Within r2SCAN, the (102) surface of γ-TiCu in P4/nmm is found to have a surface energy of 2.15 J/m². AgSbSe in Pnma was studied in r2SCAN+rVV10, where its volume equals 28.9 Å³ per atom. Within r2SCAN, the (211) surface of Nb3Rh in P4/mmm is found to have a surface energy of 2.44 J/m². Within derived from a search for surface states (r2SCAN), Mg3AsP in P3m1 (remark: a learned potential puts a cut that couldn't be used 0.26 J/m² lower) is found to have a share of the crystal's semilocal gap that the face keeps of 80 %. Within HSE06, GaNH2F2 in Cc is found to have a computed band gap of 6.01 eV. Within r2SCAN+rVV10, KC4 in Pmma is found to have a density of 2.54 g/cm³, a cohesive energy of 6.32 eV/atom and a states at Fermi level of 0.223 per eV per atom. A (011)-oriented surface of GaIn5Rh3Te in Fmm2 was studied in r2SCAN, where its surface energy equals 0.95 J/m². ordered Cs0.5Li0.5Ni6SbO9 in P-1 was studied in r2SCAN+U, where its magnetic moment equals 0.00 μB per atom. Within r2SCAN, a (001)-oriented surface of In5Hf6Sc13Sr4C8O4 in I4/mmm is found to have a surface energy of 0.36 J/m². Within r2SCAN, Ag2Nb2O7 in R3m is found to have a computed band gap of 0.00 eV. Within DD-r2SCANH with spin-orbit coupling, CuBeGaSe3 in P21 is found to have a computed band gap of 2.38 eV. Cd5I8 in P2/m was studied in r2SCAN+rVV10, where its shear modulus equals 7 GPa and its Young's modulus equals 18 GPa. Within r2SCAN+rVV10, a (010)-oriented surface of Ni23Ge6Se4 in C222 (without spin polarization) is found to have a surface energy of 0.36 J/m². Within r2SCAN, a neutral N vacancy in Zr7Ta2N9 in Fm-3m (N-rich) is found to have a formation energy of 0.08 eV. Within r2SCAN+rVV10, BaLuYSn2Se in I-4m2 is found to have a magnetic moment of 0.00 μB per atom. Be3MgS4 in P3m1 was studied in HSE06, where its computed least direct gap equals 4.38 eV, its density equals 2.39 g/cm³ and its energy above competing phases equals 114 meV/atom.